Calculated properties

monoclinic ZnMg2O3(100) (No. 12), d_slab = 6.4 Å; HSE06@PBE; E_vac − E_VBM: 6.6 eV
2H-WTe2 (P63/mmc), sheet, 2 layers; HSE; calculated direct band gap: 1.428 eV
rhombohedral CdMgSe2 (No. 166); HSE06@PBE; calculated energy band gap: 1.4 eV
trigonal SnGe7 (No. 156), In_Sn defect, sublattice concentration 1/4; GGA-PBEsol; ΔE_sub: 0.2 eV
LiAgCl2 (Pmn21), neutral Cl interstitial, under +0.5% of biaxial strain in the (001) plane, 32-atom cell; r²SCAN; net magnetic moment of the simulation cell (spin only): 1 Bohr magnetons; highest spin magnetic moment among all atomic sites: 0.233 Bohr magnetons
orthorhombic AlGaZnO4 (No. 74), In_Zn defect, sublattice concentration 1/4; DFT-LDA (remark: doubtful); net magnetic moment of the simulation cell (spin only): 0.003 Bohr magnetons; highest spin magnetic moment among all atomic sites: 0.000 Bohr magnetons
cubic Al12Mo(001) (No. 204), d_slab = 3.8 Å; GGA-PBEsol; density of states within about 0.2 eV of the Fermi energy: 0.693 states/eV per atom
rhombohedral Al2PAs(11-20) (No. 166), d_slab = 9.1 Å; GGA-PBE; work function φ: 4.7 eV